First-principles data

Cs$_{5}$Nb$_{2}$S$_{4}$Cl$_{9}$ in Immm, No. 71, oxygen incorporated on the chlorine sublattice, 8l site at (0, 0.25, 0.13); r²SCAN+rVV10 with HSE06 band edges; number of unpaired electrons per defect of charge +1 0.00; number of unpaired electrons per defect of charge 0 1; number of unpaired electrons per defect of charge -1 0.00
K$_{4}$BeP$_{2}$ in R$\bar{3}$m, No. 166, lithium incorporated on the beryllium sublattice; r²SCAN+rVV10 with HSE06 band edges (remark: further charges may be stable); number of unpaired electrons per defect of charge 0 1; number of unpaired electrons per defect of charge -1 0.00